Crystal; Space group; System; Functional; Remark; Result; experiment
γ-copper(I) iodide; -; (110) facet, 8.4 Å film; HSE06+D3(BJ); -; calculated energy band gap 3.09 eV; bulk CuI (sphalerite, F-43m): band gap = 3.06 eV (298 K)
rhombohedral antimony; R-3m; (11-20) facet, 6.6 Å film; GGA-PBE; -; calculated direct band gap 0.435 eV; -
L10 FePt; P4/mmm; (110) surface, 7.6 Å film; GGA-PBEsol; -; magnetic moment 1.71 μB per atom; -
TiN (titanium nitride); -; (110) facet, 9.0 Å film; LDA; doubtful: it includes the strain energy of another functional's geometry; γ_surf 3.29 J/m2; -
monoclinic Zn2GaAl3O8; Cm; neutral Al vacancy (site 2 of 3), 28-atom cell; LDA; -; "average nearest-neighbor outward relaxation at the defect site 0.235 Å; maximum change in position of a host atom 0.297 Å"; -
Ti6BSi2; P-62m; neutral Ti vacancy (11-fold site), 27-atom cell; GGA-PBE; -; "average nearest-neighbor outward relaxation at the defect site -0.050 Å; maximum change in position of a host atom 0.195 Å"; -
Mg6GaAl3O12; Cm; -; GGA-PBE; -; average distance from Mg to its 4 nearest neighbors 1.963 Å; -
hexagonal Y4BiSbS3; P-6m2; -; revPBE; doubtful: it includes the strain energy of another functional's geometry; enthalpy of formation -1.44 eV per atom; -
trigonal TiAsCl; P3m1; -; GGA-PBEsol; doubtful; electron band mass 0.88 m₀; -
orthorhombic MgZn2S2Se; F222; -; GGA-PBE; -; "cell length a 5.626 Å; unit-cell edge length b 5.628 Å; lattice constant c 16.86 Å; volumetric mass density 3.709 g/cc; mean nearest-neighbour distance 2.411 Å; average distance from Mg to its 4 nearest neighbors 2.456 Å"; -
yuanjiangite (AuSn); -; -; GGA-PBEsol; -; "cell length a 4.336 Å; lattice constant c 5.538 Å"; a = 4.323, c = 5.523 Å (NiAs (B8) type, powder, X-ray diffraction)
HfNbC2; Pmmm; Ti substituting for Hf, under +0.8% of biaxial strain in the (100) plane ({110} on the underlying cubic axes), 1 in 8; GGA-PBE; -; substitution energy 0.35 eV; -
trigonal YLuO3; P3m1; Lu-site Zr (site 1 of 3), 16.7% Zr; GGA-PBE; -; "cell length a 3.632 Å; lattice constant c 17.53 Å; average distance from the dopant site to its 7 nearest neighbors 2.315 Å; volumetric strain based on volume per atom -0.604 %"; -
monoclinic MgSiO3 (magnesium metasilicate); C2/m; (100) facet, 12.3 Å film; HSE06@PBE; -; VBM depth below vacuum 9.10 eV; -
Cd3ZnSe2Te2; P3m1; (11-20) surface, 6.7 Å film; GGA-PBE; -; VBM depth below vacuum 5.59 eV; -
tetragonal AgO4I; I-42m; (110) facet, 7.4 Å film; HSE06@PBE; -; calculated direct band gap 2.563 eV; -
CoNi2Si6; Immm; -; MACE-MPA-0 (machine-learned potential); -; V/N 13.2 Å³/atom; -
tetragonal CsAuCl3 perovskite; I4/mmm; neutral Cu interstitial, 30-atom cell, from the pure elements; PBE+D3; doubtful: it includes the strain energy of another functional's geometry; E_form 1.10 eV; -
monoclinic Ge2SiN4; P21/m; (010) facet, 4.6 Å film; GGA-PBE; -; E_vac − E_CBM 5.46 eV; -
ZrCl3; P63/mcm; Hf substituting for Zr, under +1.6% of biaxial strain in the (0001) plane, 25% Hf; r2SCAN+rVV10; doubtful; DOS within ~0.4 eV of E_F 0.563 states/eV per atom; -
rhombohedral TaNbC2; R-3m; (11-20) facet, 4.7 Å film; GGA-PBEsol; -; DOS within ~0.2 eV of E_F 0.593 states/eV per atom; -
trigonal InGaNAs; P3m1; In-site Si, 1 in 9; r2SCAN+rVV10; doubtful: it includes the strain energy of another functional's geometry; substitution energy -1.13 eV; -
rock-salt ScC; Fm-3m; neutral H interstitial, 54-atom cell, Sc-rich; GGA-PBEsol; -; E_form -0.81 eV; -
cubic LuIn3; Pm-3m; -; LDA; -; DOS within ~0.2 eV of E_F 0.421 states/eV per atom; -